Computed values

Crystal, Symmetry, Functional, Result
La3AgZn3, No. 44, r²SCAN, real permittivity ε′ at 633 nm -11; imaginary relative permittivity (2nk) at 633 nm 16
LaInAl3, Imma, r²SCAN, width of the photon-energy range with hyperbolic dispersion 0.00 eV; ⟨ε2^inter⟩ (800–2500 nm) 56